First-principles data

PBEsol+DMFT gives Fe5RuPd4 (space group Cmmm) (-2% biaxial strain in the (100) plane) a highest long-lived on-site d-electron moment in the paramagnetic (PM) phase of 2.644 Bohr magnetons and a largest instantaneous d-shell magnetic moment of 2.831 Bohr magnetons.
HSE06 predicts that monoclinic La2Mo4O15 (space group P21/c, No. 14) (+1% (001) biaxial strain, out-of-plane dimension fixed) has a calculated smallest direct gap of 4.724 eV.
GFN1-xTB (tight binding) predicts that trigonal ordered Sn0.0625Ge0.8125Si0.125 (space group P3m1, No. 156) has a cell volume per atom of 24.4 Å3/atom.
MACE-MPA-0 (machine-learned potential) predicts that cubic Ba2FeBiO6 (space group Fm-3m, No. 225) (remark: not the ground state) has a longitudinal wave velocity of the polycrystalline aggregate of 5.292 km s⁻¹, a speed of sound (shear waves, polycrystal) of 2.979 km s⁻¹ and a Debye temperature Θ_D from the average sound velocity of 401.9 K.
HSE06+D3 gives trigonal ordered Hf0.8Zr0.2S1.8Se0.2 (space group P3m1, No. 156) a calculated band-gap energy of 1.17 eV.
PBEsol+DMFT gives monoclinic SnZrV2Se8 (space group P2/m, No. 10) (at a pressure of 1 GPa) a highest long-lived on-site d-electron moment in the paramagnetic (PM) phase of 1.100 Bohr magnetons, a largest instantaneous d-shell magnetic moment of 2.035 Bohr magnetons and a quasiparticle mass renormalization of 1.945.
WC gives SrAuIn (space group Pnma) (+0.75% biaxial strain in the (001) plane) a DOS near E_F (about ±0.4 eV) of 0.503 states/eV per atom.
PBEsol gives Ta4TiAl3 (space group Fmmm) a DOS near E_F (about ±0.2 eV) of 0.868 states/eV per atom.